## tetragonal LiInO2, uniaxially strained by -1% along [001]
PBE results
V/N: 11.5 A^3/atom